Calculated properties

At the r²SCAN+D3(BJ) level, Cs6B2SO5 in Pm shows a calculated band gap of 1.65 eV.
At the HSE level, LaRhPoO6 in P312 shows a volume of 14.3 Å³ per atom.